Within DD-PBE0, amorphous indium gallium zinc oxide (In:Ga:Zn = 3:1:1 in atomic ratio) with interstitial hydrogen (168-atom model no. 3, EF = E_CBM, chemical potential from ½H₂) (remark: a learned potential made the glass; not checked against measurements; includes a lasting rearrangement of the glass) is found to have a formation energy at the most stable site (charge -1, as a hydroxyl beside two trapped electrons) of -0.16 eV. Random substitution of iridium by fluorine in cubic IrAl (Pm-3m) (2.8 defects per 100 lattice sites, i.e. 6% of the Ir sublattice) was studied in PBEsol (remark: many defects may have changed form on relaxing), where its shortest distance from F to the nearest F equals 2.15 Å, its shortest distance from F to the nearest Ir equals 2.46 Å, its shortest distance from F to the nearest Al equals 1.91 Å, its shortest distance from Ir to the nearest Ir equals 2.86 Å, its shortest distance from Ir to the nearest Al equals 2.47 Å and its shortest distance from Al to the nearest Al equals 2.67 Å.